We ran rev-vdW-DF2 on the band of the skeletal bend at C bonded to three C and Hf (mixed with the skeletal bend at Hf bonded to six C and two O; skeletal bend at CH bonded to two C and Hf; the lower in wavenumber of 2 such; one mode per cell) at the reacting site after the step O-H* + Hf(MeCp)2Me(OMe) → O-Hf(MeCp)Me(OMe)* + MeCpH on α-cristobalite SiO2(101) with 4.9 single silanols per nm² (1.6 nm² cell) (remark: such values missed their lab check in r2SCAN+rVV10; the product may have lower forms) and found that its harmonic frequency ω is 325 cm^-1.